Formula	Case	Method	Remark	ΔE_mix vs. isostructural 2D CrOBr and 2D CrOCl [meV/atom]
Cr4O4BrCl3	atomically thin sheet	HSEsol	doubtful: it includes the strain energy of another functional's geometry	-0.528